Simulation summary

According to PBEsol, Rb2I2BrCl (No. 8) has a volume of 42.1 Å³ per atom.
According to PBEsol+SOC, BaIrSiO6 (No. 149) has a magnetic moment of 0.04 μB per atom.
At the PBEsol level, ordered Na0.5Li1.5O (No. 224) shows a formation energy of -1.58 eV per atom.
According to PET-MAD-S 1.6+D3(BJ) (machine-learned potential), Ra3Sr3SO5 (Cm) has a highest zone-centre vibration of the computed cell of 401.8 cm⁻¹ and an energy of mixing from RaSrS2 and RaSrO2 in the R-3m structure of 32.66 meV/atom.
At the HSE06 level, IrLiIn2 (Fm-3m) shows a density of states within about 0.2 eV of the Fermi level of 0.303 states/eV per atom and a mean Fermi velocity of 10.89 10⁵ m/s.
According to PBEsol, Sr6Si2N (No. 225) has a density of states within about 0.2 eV of the Fermi level of 0.526 states/eV per atom, a shear modulus (Hill average) of 26.38 GPa, a Young's modulus (Hill average) of 62.12 GPa, an elastic constant C11 of 64.81 GPa, an elastic constant C12 of 15.73 GPa and an elastic constant C44 of 27.69 GPa.
According to r²SCAN, WMoSn (No. 139) (biaxially strained by +1% in the (001) plane) has a lattice constant a of 3.228 Å, a lattice constant c of 21.78 Å, a density of 11.66 g/cm³, a mean distance to the nearest neighbour of 2.745 Å, a shortest distance from W to its first shell of neighbours of 2.691 Å and a longest distance from W to its first shell of neighbours of 3.228 Å.
At the PBEsol+DMFT level, LaCo2SbAs (No. 42) shows a largest lasting moment of a d shell in the paramagnet of 0.506 μB, a largest instantaneous moment of a d shell of 1.431 μB and a mass enhancement of the quasiparticles of 1.885.